Simulation summary

aqueous Ge(SiH₃)₂(OH)-SiH₃ + NH₂O⁻ reaction (Ge–Si cleavage, SiGe cluster model), 3 further explicit waters, etchant at 1 mol/L, an alternative to the lowest path found, direct path with no adduct / ωB97M-V/C-PCM//B3LYP-D4 (remark: this method missed its lab check; ωB97M-V's barriers for Ge and SiGe are far above those from measured etch rates) / Gibbs energy barrier at 25 °C (largest rise from the reactants or any minimum reached first): 80.9 kJ/mol
interstitial Ru in amorphous As₂Se₃, charge -1, mean over cells' lowest sites / r²SCAN (remark: a learned potential made the glass; the guest binds to a flaw of the glass in some cells) / Bader charge of Ru: 0.29 e / net spin moment: 1 μB
amorphous ZrSiO4, one H2 molecule, at one cell's lowest site, centred 2.33 Å from the nearest atom of the undisturbed glass, closest contact H to O 2.07 Å / rev-vdW-DF2 on r2SCAN+rVV10 geometries (remark: not checked against measurements; a learned potential made the glass) / solution energy (from the free gas, negative if bound): 0.02 eV
AlCl3F adsorbed on Al-terminated Al3Ta(110) precovered with 8.6 F per nm², 1.4 nm² cell / r2SCAN+rVV10//rev-vdW-DF2 (remark: the same calculation in rev-vdW-DF2 missed its lab check on clean surfaces; the surface itself rearranges; an adsorbed state may be short-lived; it binds differently on the clean surface) / change in adsorption energy from the clean surface (positive if weaker): 0.48 eV
baddeleyite-type HfO₂, pair made of Si incorporated on the Hf sublattice and Sn incorporated on the Hf sublattice, charge -1, spin 1/2, about C1 symmetry, nucleus: Sn with 6 O at 2.05 to 2.44 Å, part of the defect and with the most spin / HSE06 (remark: this charge is never the stable one; the isotropic part lacks core polarization) / isotropic ¹¹⁹Sn hyperfine coupling a: -22147 MHz / axial ¹¹⁹Sn hyperfine coupling b (A∥ = a + 2b): -121 MHz
elementary step *SiCl₂CH₃ → *SiClCH₃ + *Cl on the Si/Ti-terminated (131) facet of TiSi₂ (C54 structure, a < b < c) / rev-vdW-DF2 / Si-Cl distance in the transition state (breaking bond): 2.76 Å / magnitude of the transition state's imaginary frequency (rigid slab): 109 cm-1 / net Bader charge on the adsorbate in the transition state: -0.85 e / zero-point correction to the forward barrier: -0.02 eV
aqueous conversion of [Bi(C2H7O7P2)(H2O)7]²⁺ (square antiprismatic, singlet, ligand bound by 1 phosphoryl O, protonated at alcohol O and phosphoryl O ×3) to [Bi(C2H7O7P2)(H2O)6]²⁺ (square antiprismatic, singlet, ligand bound by 2 phosphoryl O, protonated at alcohol O and phosphoryl O ×3), balanced by liquid water; ligand, in any protonation state: 1-hydroxyethane-1,1-diphosphonate / ωB97M-V/SMD//B3LYP-D4 with 12 explicit outer waters and a learned potential's vibrations (remark: not checked against measurements; unsure by about 10 kJ/mol) / standard Gibbs energy change at 25 °C: 5.0 kJ/mol
W (No. 223), A15 structure, in shear on (011) along [100], other stresses relaxed / r²SCAN / strain energy (at 1.4% shear strain): 1.1 meV/atom / strain energy (at 3.5% shear strain): 6.6 meV/atom / strain energy (at 7% shear strain): 26.3 meV/atom / strain energy (at 10.5% shear strain): 58.7 meV/atom / strain energy (at 14% shear strain): 103.3 meV/atom / strain energy (at 17.5% shear strain): 159.3 meV/atom
wurtzite GaN, pair made of Sc incorporated on the Ga sublattice and a Ga vacancy, charge 0, spin 3/2, about Cs symmetry, nucleus: Sc with 4 N at 1.99 to 2.11 Å, part of the defect, 4.63 Å from the atom with the most spin / PBEsol on HSE06 geometries (remark: not checked against measurements; the sign means little, as η is near 1) / quadrupole coupling eQVzz/h of ⁴⁵Sc: 12.2 MHz
gas-phase dissociation MgCp(OSiMe3) → MgCp + OSiMe3 / B2GP-PLYP-D3(BJ)//ωB97X-D3(BJ) (remark: not checked against measurements) / bond dissociation energy at 0 K: 5.08 eV
rutile TiO2 (P42/mnm), Ni on Ti's site, net spin 1 μB at charge -1 and 2 μB at charge -2 / HSE06 + one-dimensional multiphonon theory (remark: depends on the cell's size; such values missed their lab check badly, and real capture can be far faster) / direct multiphonon capture cross-section at 300 K (electron capture at charge -1): 3.9e-19 cm² / direct multiphonon capture cross-section at 150 K (electron capture at charge -1): 9.2e-20 cm² / direct multiphonon capture cross-section at 450 K (electron capture at charge -1): 1.7e-18 cm² / direct multiphonon capture coefficient at 300 K (electron capture at charge -1): 4.9e-12 cm³/s / activation energy of the capture cross-section near 300 K (electron capture at charge -1): 0.08 eV
second intermediate in the aqueous cleavage of the Si-Si bond of Si(OH)F-Si on an edge of a ten-atom cage cut from silicon and capped with H, as on a (100) face (a cluster model of silicon) by water (helped by H3PO4), 3 further explicit waters, etchant at 1 mol/L, associative path; at this point: with the bond broken and a new group on the center / ωB97M-V/SMD//B3LYP-D4 / intrinsic atomic orbital charge on the central Si: 1.60 e / intrinsic atomic orbital charge on the leaving Si: -0.41 e
reaction Ir(EtCp)(CO)2* → Ir(cyclo[C(CHCH3)CHCHCHCH])(CO)2* + H* on Ir(111) precovered with 7.4 O per nm², 1.61 nm² cell / harmonic transition-state theory on RPBE//rev-vdW-DF2 (remark: may be too fast, as any rise to the separated fragments isn't counted) / log10 of the reaction probability per collision from the gas (300 °C, if the layer doesn't block it): -23.1
rutile TiO₂ with 1 Ti replaced by C in a supercell of 16 formula units, stress-free, space group Cm / GGA-PBEsol (remark: not checked against measurements) / calculated band gap: 2.0 eV
PbZrO₃ (No. 55), Mn incorporated on the Zr sublattice / r²SCAN / distance from the Mn atom to its nearest neighbour, O (charge +3): 1.75 Å / displacement of the Mn atom from the lattice site (charge +3): 0.14 Å / distance from the Mn atom to its nearest neighbour, O (charge 0): 1.90 Å / displacement of the Mn atom from the lattice site (charge 0): 0.04 Å / distance from the Mn atom to its nearest neighbour, O (charge -1): 1.95 Å / displacement of the Mn atom from the lattice site (charge -1): 0.01 Å
monoclinic Ga₂O₃, pair made of S incorporated on the O sublattice and an O vacancy, charge +1, spin 1/2, on the O site with 3 Ga at a mean 1.91 Å and the O site with 3 Ga at a mean 1.91 Å, about C1 symmetry, nucleus: Ga with 3 O at 1.85 to 1.89 Å, with the most spin / PBEsol on HSE06 geometries (remark: this charge is never the stable one) / quadrupole coupling eQVzz/h of ⁶⁹Ga: 19.9 MHz / net spin on the atom (in its Voronoi cell): 0.333 electrons
AuAl₂ (No. 225), Cu incorporated on the Al sublattice, rich limits set by the pure elements or spontaneous vacancies, ignoring other compounds / optB86b-vdW on r2SCAN geometries (remark: not checked against measurements) / solution energy (Au-rich, Cu from bulk Cu): 0.24 eV / solution energy (Al-rich, Cu from bulk Cu): 0.90 eV
a-InGaZnO (In:Ga:Zn = 5:1:6), O atom (of a hydroxyl; neighbours Zn at 1.94 Å (which has 4 O), In at 2.14 Å (5 O); H at 0.976 Å; 0.98 Å from the defect) at interstitial H (charge -1; as a hydroxyl; nearest metals Zn at 2.3 Å, In at 2.5 Å, Ga at 2.8 Å, In at 3.0 Å and Zn at 3.2 Å) / r²SCAN (remark: not checked against measurements; a learned potential made the glass; it may ionize in a larger cell; metals trap two of the electrons, and in HSE06 such forms are almost never as stable as charge +1; includes a lasting rearrangement of the glass; without the cell's charged background, about 0.2 eV higher per unit of positive charge; with the core hole its sign may differ) / initial-state O 1s binding-energy shift (relative to its element's mean in the defect-free film): 0.46 eV / initial-state O 1s binding-energy shift (relative to the same atom without the defect): 0.41 eV
NbB₂ (No. 191), In hopping between interstitial positions / RPBE on r2SCAN geometries (remark: not checked against measurements) / migration barrier (within the (001) plane): 2.35 eV / upper bound on the migration barrier (in all three dimensions): 4.55 eV / solution energy at the highest saddle (against bulk In): 14.38 eV / energy of the true interstitial above the lowest form, where it takes a host atom's site: 1.74 eV / migration barrier as a true interstitial, never resting on a host atom's site: 2.80 eV
B on Ta's site in amorphous Ta50Si20N30, mean over sites / r²SCAN (remark: not checked against measurements; a learned potential made the glass; sites were chosen for an easy hop of the host's atom) / barrier to hop into a neighbouring Ta vacancy: 1.46 eV
Si₂H₆ adsorbed at Ni/Si-terminated NiSi(111) with 1.9 nm⁻² of pre-adsorbed dmap, 1.54 nm² cell, dmap: 1-dimethylamino-2-propoxide / rev-vdW-DF2 (remark: the layer has a lower arrangement that the search missed; a rough estimate, and no saddle) / energy to press the molecule through the layer, relative to the gas: 0.59 eV
bromellite (BeO), pair made of B incorporated on the Be sublattice and the H interstitial, charge -4, C1 symmetry, local vibrational mode: the highest of 2, mainly a stretch of B-H / PBEsol at r2SCAN's lattice (remark: the structure may be metastable in r2SCAN) / harmonic wavenumber: 2770 cm-1
Mo (No. 229), decohesion at a (100) layer of arsenic atoms substituting for molybdenum, 2.52 As per nm² or 1 per 4 primitive cells of the plane, neutral cell, cut between atomic planes 1.58 Å apart / PBEsol on rescaled r2SCAN geometries (remark: not checked against measurements; may be of another magnetic state) / relaxed work of separation (both faces together): 6.12 J/m²
corundum (Al₂O₃), pair made of C incorporated on the Al sublattice and Zn incorporated on the Al sublattice, charge +1, C1 symmetry, local vibrational mode: the 2nd highest of 3 / r²SCAN (remark: its lab check passed, but had no case like this) / isotope shift of the harmonic wavenumber (¹³C in place of ¹²C at the defect's C): -40.1 cm-1